{"formula": "titanium orthosilicate (TiSiO₄)", "sg": "P2", "case": "uniaxially strained by -1.2% along [010]", "xc": "DFT-PBEsol", "me* [m₀]": 1.70}
{"formula": "manganous chloride (MnCl₂)", "sg": "C2/m", "xc": "rev-vdW-DF2", "remark": "doubtful", "me* [m₀]": 2.26}
{"formula": "TiO2(B)", "sg": "C2/m", "case": "+0.75% biaxial strain in the (100) plane", "xc": "DFT-PBEsol", "me* [m₀]": 1.99, "experiment": "unstrained TiO2 (anatase, I41/amd): electron mass = 1 m_e (approximate)"}
{"formula": "Y₄S₅O", "sg": "Cm", "xc": "DFT-PBE", "me* [m₀]": 0.58}
{"formula": "cubic ZnIn2S4", "sg": "Fd-3m", "xc": "DFT-PBEsol", "me* [m₀]": 0.12}
{"formula": "Ca₂AuN", "sg": "Fm-3m", "case": "P = 2.5 GPa", "xc": "DFT-PBE", "remark": "doubtful: the gap is so narrow that the bands may be inverted", "me* [m₀]": 0.15}
{"formula": "o-hafnium(IV) oxide", "sg": "Pca2₁", "case": "uniaxially strained by +1% along [100]", "xc": "DFT-PBE", "me* [m₀]": 1.80}
{"formula": "Ta₂S₅", "sg": "Pbam", "xc": "DFT (LDA)", "me* [m₀]": 0.43}
{"formula": "Li₂PbMgP₂O₈", "sg": "P-3", "xc": "DFT (LDA)", "me* [m₀]": 0.72}
{"formula": "GaAl₃N₄", "sg": "Cm", "case": "biaxial ε∥ = +1%, (001) plane", "xc": "DFT-PBEsol", "me* [m₀]": 0.27}
{"formula": "cubic caesium lead bromide", "case": "+1.5% [001]/[110] shear strain", "xc": "DFT-PBEsol", "me* [m₀]": 0.19}
{"formula": "BeTeO4", "sg": "I-4", "xc": "DFT-PBEsol", "me* [m₀]": 0.67}